Computed values

Formula; Case; Method; Theoretical bandgap (at the transition state) [eV]
layer-doped Pca21 HfO2 (Y cation fraction 6.25%, adjacent cation planes parallel to the ab plane filled in succession, charge compensated by vacancies on 1.56% of the O sublattice); stress-free, Hf30Y2O63 cell, uniform polarization reversal through the tetragonal structure; HSE06 on r²SCAN+rVV10 geometries; 5.5
wurtzite-structure AlN containing 8.33 at.% calcium and 8.33 at.% titanium relative to total cations; (0001) film at -1% biaxial strain, one quasi-random Al40Ca4Ti4N48 cell, lowest unconstrained path found for polarization reversal in 48 formula units; HSE06 on r²SCAN+rVV10 geometries; 2.8